Calculated properties

Crystal  Space group  Case  Theory  Remark  Result
Ca1 Cu1  Cmcm, no. 63  -  DFT-HSE06  -  density of states within about 0.2 eV of the Fermi level 0.446 states/eV per atom; mean Fermi velocity 6.199 10⁵ m/s
Se8 Sn3 Zr1  P-3m1, no. 164  -  DFT-PBEsol  -  calculated smallest direct gap 0.870 eV
Ga1 Ge1 V4  P4/mmm, no. 123  -  DFT-HSE06  -  volume 13.4 Å³/atom
Cd3Sb2S4Te2  R-3m  -  BEEF-vdW  -  mean electron mass 0.33 m_e
As2 Co1 La1 Ni1  I-4m2, no. 119  -  optB86b-vdW  -  density of states within about 0.2 eV of the Fermi level 0.932 states/eV per atom; spin polarisation near the Fermi level -40.14 %; largest spin moment on one atom 0.506 μB
Be5 Hg1 S3 Se3  P3m1, no. 156  -  DFT-r2SCAN  -  energy of formation -0.85 eV/atom
Au2 Mo3  I4/mmm, no. 139  same cell size and shape as Ta3Au2  mBEEF  -  density of states within about 0.2 eV of the Fermi level 0.613 states/eV per atom
Ca2 S1 Te2 Zn1  Immm, no. 71  -  optB88-vdW  -  energy of formation -1.37 eV/atom
CaCo2Si2  I4/mmm  -2.4% biaxial strain in the (001) plane  PET-MAD-S 1.6 (machine-learned potential)  -  lowest optical phonon at the zone centre (negative if imaginary) 220.2 cm⁻¹
H4 Se1 Y2  R-3m, no. 166  -  DFT-PBEsol  -  mean electron mass 0.51 m_e
Ru1 Y2 Zn1  P4/mmm, no. 123  -  DFT-PBEsol  -  elastic constant C33 108.9 GPa; elastic constant C44 38.28 GPa; Drude plasma energy (mean over directions) 5.234 eV; Drude plasma energy (in the basal plane) 5.239 eV; Drude plasma energy (along c) 5.226 eV; resistivity times mean free path, ρλ (mean over directions) 10.47 10⁻¹⁶ Ω m²
Ge3 Hg4 Si1 Te4  P3m1, no. 156  -  rVV10  -  bulk modulus 22 GPa
La3 Mg1 Y2  P4/mmm, no. 123  under uniaxial strain of +1.5% in the [110] direction, other dimensions fixed  DFT-PBEsol  -  mean distance to the nearest neighbour 3.484 Å; shortest distance from Mg to its first shell of neighbours 3.405 Å; longest distance from Mg to its first shell of neighbours 3.675 Å
As4 Mg1 Si2 Zn1  Pc, no. 7  -  mTASK  -  hole mass (harmonic mean over directions) 0.347 m_e
Ti2TaGe6  C222  -  LDA (VWN)  -  density of states within about 0.2 eV of the Fermi level 0.349 states/eV per atom
Ga5AlN2P4  P3m1  -  SG4  -  volume 17.0 Å³/atom
Na3P  P6/mmm  -  WC  -  calculated band gap 0.20 eV
Ge1 O4 Si1  Cmmm, no. 65  (001) biaxial strain, ε = +2%  DFT-r2SCAN  -  lowest optical phonon at the zone centre (negative if imaginary) 202.6 cm⁻¹; mean lattice thermal conductivity at 300 K 39.80 W/(m K); mean lattice thermal conductivity at 300 K with a single isotope of each element 41.24 W/(m K)
Cl6 Cs1 In1 Pb1  P312, no. 149  under uniaxial strain of -2.4% in the [11-20] direction, other dimensions fixed  MACE-MPA-0 (machine-learned potential)  without LO-TO splitting  top optical phonon 255 cm-1
Co1 Cu4  C2/m, no. 12  -  PBEsol+DMFT  -  calculated band gap 0.00 eV
F2 K1 Rb1  R-3m, no. 166  -  CAM-B3LYP  -  calculated band gap 10.93 eV
Mo1 S6 V2  R-3, no. 148  under uniaxial strain of +2.4% in the [11-20] direction, other dimensions fixed  rVV10  -  lowest optical phonon at the zone centre (negative if imaginary) -69.63 cm⁻¹
Nb2 Re1 S2 Se4  P3m1, no. 156  -  DFT-HSE06  -  calculated band gap 0.00 eV
Ag4 I5 Li1  R-3m, no. 166  -  DFT-PBEsol  -  energy of formation -0.51 eV/atom